Calculated properties

| crystal | symmetry | theory | reflectance at 450 nm [%] | reflectance at 550 nm [%] | reflectance at 633 nm [%] | reflectance at 650 nm [%] |
|---|---|---|---|---|---|---|
| tetragonal GaZn7La2 | P-4m2 | r²SCAN | 57 | 55 | 56 | 57 |
| tetragonal VZr | P4/nmm | r²SCAN | 53 | 52 | 56 | 55 |
| orthorhombic Al3RhRu2 | Cmmm | r²SCAN | 40 | 34 | 35 | 38 |
| monoclinic Pt2PdCa2 | C2/c | r²SCAN | 44 | 50 | 51 | 51 |
| LaCo13 | Fm-3c | r²SCAN | 58 | 55 | 60 | 60 |
| tetragonal Al5IrCr | P4/mmm | r²SCAN | 47 | 52 | 56 | 56 |
| Fe2P-type palladium silicide | - | r²SCAN | 57 | 50 | 51 | 50 |
| ullmannite nickel antimony sulfide | - | r²SCAN | 50 | 43 | 45 | 46 |